Computed values

Compound & Symmetry & System & Theory & Remark & Surface energy per unit area [J/m2] \\
\hline
TaCaAsO6 & Pna21 & (1 0 0) facet & r²SCAN & - & 1.12 \\
K3SbO & Cm & (0 0 1) facet & r²SCAN+rVV10 & may be polar & 0.34 \\
GeTe3 & P-3m1 & (11-20) facet & r²SCAN+rVV10 & - & 0.33 \\
Co2O3 & R-3c & (10-17) facet, spin-unpolarized & r²SCAN+U & - & 2.74 \\
Zn6Sr5NaO12 & P21 & (1 1 0) facet & r²SCAN & - & 0.87 \\
AuAgSe & C2/m & (0 0 1) facet & r²SCAN & - & 0.23 \\
Ti3GeO8 & C222 & (0 1 1) facet & r²SCAN & - & 0.99 \\
Nb3TaCd4O14 & R-3m & (10-11) facet & r²SCAN & - & 1.26 \\
Nd2La3Ge3 & P63/mcm & (11-22) facet & r²SCAN & - & 0.90 \\
CoGaSn & F-43m & (331) surface, no spin & r²SCAN & - & 1.19 \\
Mg5Mo6O15 & I-4m2 & (100) surface & r²SCAN & - & 1.06 \\
RbKMgSnS4 & I222 & (110) surface & r²SCAN & may be polar & 1.04 \\
MnFeSi2 & P21 & (10-1) surface & r²SCAN & - & 1.93 \\
ReTaO6 & Pc & (1 1 0) facet & r²SCAN & - & 0.45 \\
monoclinic Ni4B3 & - & (1 1 -1) facet, spin-unpolarized & r²SCAN & - & 2.13 \\
BAs & P63mc & (10-16) facet & r²SCAN & - & 1.65 \\